* cubic SrTiO3 [Pm-3m], gap: HSE06, wavelength: 589, thickness: 500: an independent-particle absorption spectrum (r²SCAN, shifted to HSE06's gap) calculated blueshift of the optical absorption onset from the electronic band gap 0.39 eV, index of refraction n for 589 nm light 2.31, optical birefringence at 589 nm 0.000 [measured: refractive index = 2.49 (average index, visible); SrTiO3 (phase not stated): size of the birefringence = 0.001 (single crystal, 99% 18O-substituted, ferroelectric, approximate low-temperature maximum, zero field, rotating analyzer)]
* AgIrF7 [Pnma], gap: own, wavelength: 589, thickness: 500: r2SCAN meta-GGA calculated blueshift of the optical absorption onset from the electronic band gap 0.03 eV, index of refraction n for 589 nm light 2.07, optical birefringence at 589 nm 0.522
* YAl7N8 [Cm]: an independent-particle absorption spectrum (r²SCAN, shifted to HSE06's gap) calculated blueshift of the optical absorption onset from the electronic band gap 0.50 eV, optical birefringence at 589 nm 0.014, index of refraction n for 589 nm light 2.13
* tetragonal SrBi4Ti4O15: an independent-particle absorption spectrum (r²SCAN, shifted to HSE06's gap) calculated blueshift of the optical absorption onset from the electronic band gap 1.02 eV, optical birefringence at 589 nm 0.059, index of refraction n for 589 nm light 2.54
* HfGeO4 [I4_1/a]: an independent-particle absorption spectrum (r²SCAN, shifted to HSE06's gap) calculated blueshift of the optical absorption onset from the electronic band gap 0.23 eV, optical birefringence at 589 nm 0.051, index of refraction n for 589 nm light 2.03
* VO [Pmmn], gap: HSE06, wavelength: 589, thickness: 500: an independent-particle absorption spectrum (r²SCAN+U, shifted to HSE06's gap) calculated blueshift of the optical absorption onset from the electronic band gap 0.63 eV, index of refraction n for 589 nm light 2.38, optical birefringence at 589 nm 0.116
* LiNbO2 [P63/mmc], gap: own, wavelength: 589, thickness: 500: r2SCAN meta-GGA calculated blueshift of the optical absorption onset from the electronic band gap 0.00 eV, calculated Kane energy E_P of the lowest direct interband transition 3.06 eV, index of refraction n for 589 nm light 3.13, optical birefringence at 589 nm 1.360
* In2Te5 [C2/m], gap: own, wavelength: 589, thickness: 500: r²SCAN+rVV10 calculated blueshift of the optical absorption onset from the electronic band gap 0.51 eV, calculated Kane energy E_P of the lowest direct interband transition 0.20 eV, index of refraction n for 589 nm light 4.67, optical birefringence at 589 nm 1.674
* ordered Ge0.125Si0.875 [P-43m]: an independent-particle absorption spectrum (r²SCAN, shifted to G0W0's gap) calculated blueshift of the optical absorption onset from the electronic band gap 1.92 eV, optical birefringence at 589 nm 0.000, index of refraction n for 589 nm light 3.69
* olivine NaYGeO4: an independent-particle absorption spectrum (r²SCAN, shifted to HSE06's gap) calculated blueshift of the optical absorption onset from the electronic band gap 0.25 eV, optical birefringence at 589 nm 0.029, index of refraction n for 589 nm light 1.74
* Ag2InGaS4 [I-4], gap: HSE06, wavelength: 248, thickness: 500: an independent-particle absorption spectrum (r²SCAN, shifted to HSE06's gap) calculated blueshift of the optical absorption onset from the electronic band gap 0.11 eV, index of refraction n for 248 nm light 2.69, optical birefringence at 248 nm 0.052
* K2LiNbSe4 [Fddd]: an independent-particle absorption spectrum (r²SCAN+rVV10, shifted to HSE06's gap) calculated blueshift of the optical absorption onset from the electronic band gap 0.16 eV, optical birefringence at 589 nm 0.156, index of refraction n for 589 nm light 2.45
* ZnTe [F-43m]: an independent-particle absorption spectrum (r²SCAN, shifted to HSE06's gap) calculated blueshift of the optical absorption onset from the electronic band gap 0.03 eV
* Aurivillius-phase PbBi2Nb2O9 [Cmc2_1], gap: HSE06, wavelength: 248, thickness: 500: an independent-particle absorption spectrum (r²SCAN, shifted to HSE06's gap) calculated blueshift of the optical absorption onset from the electronic band gap 0.68 eV, index of refraction n for 248 nm light 3.29, optical birefringence at 248 nm 0.094
* pyrochlore Y2Ge2O7 [Fd-3m]: an independent-particle absorption spectrum (r²SCAN, shifted to HSE06's gap) calculated blueshift of the optical absorption onset from the electronic band gap 0.41 eV, optical birefringence at 589 nm 0.000, index of refraction n for 589 nm light 1.98 [measured: Y2Ge2O7 (P41212): refractive index = 1.84]
* BaCoTeO6 [P312], gap: own, wavelength: 589, thickness: 500: r²SCAN+U+rVV10 calculated blueshift of the optical absorption onset from the electronic band gap 0.04 eV, calculated Kane energy E_P of the lowest direct interband transition 0.07 eV, index of refraction n for 589 nm light 2.60, optical birefringence at 589 nm 0.545
* pyrophanite (MnTiO3) [R-3], gap: HSE06, wavelength: 589, thickness: 500: an independent-particle absorption spectrum (r²SCAN+U, shifted to HSE06's gap) calculated blueshift of the optical absorption onset from the electronic band gap 0.06 eV, index of refraction n for 589 nm light 2.35, optical birefringence at 589 nm 0.125 [measured: refractive index = 2.21 (pyrophanite, single crystal, at 589 nm, along c, relative to air), size of the birefringence = 0.27 (pyrophanite, at 589 nm)]
* stannite-type CuZn2GaSe4: an independent-particle absorption spectrum (r²SCAN+rVV10, shifted to HSE06's gap) calculated blueshift of the optical absorption onset from the electronic band gap 0.07 eV, optical birefringence at 589 nm 0.066, index of refraction n for 589 nm light 2.93
* Ca5In2Sb6 [Pbam]: an independent-particle absorption spectrum (r²SCAN+rVV10, shifted to HSE06's gap) calculated blueshift of the optical absorption onset from the electronic band gap 0.42 eV, optical birefringence at 589 nm 0.216, index of refraction n for 589 nm light 4.22
* Ruddlesden-Popper Ba2PbO4, gap: HSE06, wavelength: 589, thickness: 500: an independent-particle absorption spectrum (r²SCAN, shifted to HSE06's gap) calculated blueshift of the optical absorption onset from the electronic band gap 0.66 eV, index of refraction n for 589 nm light 2.20, optical birefringence at 589 nm 0.102
* In2Si2O7 [C2/m]: an independent-particle absorption spectrum (r²SCAN, shifted to HSE06's gap) calculated blueshift of the optical absorption onset from the electronic band gap 0.21 eV, optical birefringence at 589 nm 0.069, index of refraction n for 589 nm light 1.76
* LiTaTeO6 [R3]: an independent-particle absorption spectrum (r²SCAN+rVV10, shifted to HSE06's gap) calculated blueshift of the optical absorption onset from the electronic band gap 0.39 eV, optical birefringence at 589 nm 0.017, index of refraction n for 589 nm light 2.07
* Hg2ZnS3 [Cmc2_1], gap: HSE06, wavelength: 589, thickness: 500: an independent-particle absorption spectrum (r²SCAN, shifted to HSE06's gap) calculated blueshift of the optical absorption onset from the electronic band gap 0.04 eV, index of refraction n for 589 nm light 2.75, optical birefringence at 589 nm 0.035
* YAlGeO5 [Pbam]: an independent-particle absorption spectrum (r²SCAN, shifted to HSE06's gap) calculated blueshift of the optical absorption onset from the electronic band gap 0.04 eV, optical birefringence at 589 nm 0.047, index of refraction n for 589 nm light 1.87